{"compound": "HfSiO4 with a crystalline MoTiN2 metal gate", "method": "r2SCAN with HSE06 band edges", "remark": "a learned potential made the glass; doubtful", "E_F − E_v at the interface [eV]": 4.852}
{"compound": "ZrO2 with a largely disordered AuBa metal gate, with 7 interfacial O atoms per nm²", "method": "r2SCAN with HSE06 band edges", "remark": "a learned potential made the glass; doubtful", "E_F − E_v at the interface [eV]": 3.731}
{"compound": "largely disordered Lu on amorphous HfO2 with 7 O/nm² between them", "method": "r2SCAN with HSE06 band edges", "remark": "a learned potential made the glass; doubtful", "E_F − E_v at the interface [eV]": 4.578}
{"compound": "HfO2 with an Os3Sb metal gate", "method": "r2SCAN with HSE06 band edges", "remark": "a learned potential made the glass; doubtful", "E_F − E_v at the interface [eV]": 3.037}
{"compound": "ZrO2 with a largely disordered BeTa metal gate", "method": "r2SCAN with HSE06 band edges", "remark": "a learned potential made the glass; doubtful", "E_F − E_v at the interface [eV]": 4.085}
{"compound": "ZrO2 with an AlSb metal gate", "method": "r2SCAN with HSE06 band edges", "remark": "a learned potential made the glass; doubtful", "E_F − E_v at the interface [eV]": 4.204}
{"compound": "HfSiO4 with a CoNi metal gate", "method": "r2SCAN with HSE06 band edges", "remark": "a learned potential made the glass; doubtful", "E_F − E_v at the interface [eV]": 4.288}
{"compound": "Si0.7Sr0.3O1.24N0.31/GaN heterojunction", "method": "r2SCAN with hybrid band edges", "remark": "a learned potential made the glass", "valence-band offset (GaN minus Si0.7Sr0.3O1.24N0.31) [eV]": 0.627}
{"compound": "Tm0.7Al0.3O1.29N0.14/GaN heterojunction", "method": "r2SCAN with hybrid band edges", "remark": "a learned potential made the glass; 4f levels left out", "valence-band offset (GaN minus Tm0.7Al0.3O1.29N0.14) [eV]": 0.452}
{"compound": "crystalline Ta3HfC4 on amorphous ZrO2 with 4.5 O/nm² between them", "method": "r2SCAN with HSE06 band edges", "remark": "a learned potential made the glass; doubtful", "E_F − E_v at the interface [eV]": 4.076}
{"compound": "crystalline Ni3Al on amorphous HfSiO4", "method": "r2SCAN with HSE06 band edges", "remark": "a learned potential made the glass; doubtful", "E_F − E_v at the interface [eV]": 4.11}
{"compound": "ZrO2 with a crystalline Ta3VC4 metal gate", "method": "r2SCAN with HSE06 band edges", "remark": "a learned potential made the glass; doubtful", "E_F − E_v at the interface [eV]": 3.949}